* Ru4LaB4 (P42/n): r²SCAN net moment 0.0 μB per atom
* ordered ZnTe0.5Se0.5 (P3m1): DD-r²SCANH with spin-orbit coupling calculated band gap 1.5 eV [expt.: ZnTe0.5Se0.5 (alloy, F-43m): band gap 2.12 eV]
* AsS (Pbcn): r²SCAN+D4 barrier to sliding 4.79 meV/Å²
* Co6Fe (C2/m): r²SCAN density 8.78 g/cm³, cohesive energy 4.75 eV/atom, states at Fermi level 0.85 per eV per atom